Computed values

According to r2SCAN+rVV10//rev-vdW-DF2, atomic H adsorbed on Ru(10-15) (remark: the same calculation in rev-vdW-DF2 missed its lab check) has a formation energy (against H2(g)) of -0.76 eV.